Computed values

HISS predicts that the Mo_{i} defect in monoclinic hafnia (M_tot = 1 μ_B at q = +1, M_tot = 0 μ_B at q = 0) (remark: the spin is unsure; such barriers missed their lab check, and real ones can be far lower) has a classical electron-capture energy barrier from the crossing of the configuration-coordinate curves, initial charge +1 of 0.09 eV and a nonradiative electron capture barrier in the Marcus approximation, charge state +1 before capture of 0.07 eV.